Calculated properties

compound, symmetry, functional, remark, highest zone-center phonon [cm-1]
Au2CuSnTe4, I-42m, HSE06, without LO-TO splitting, 176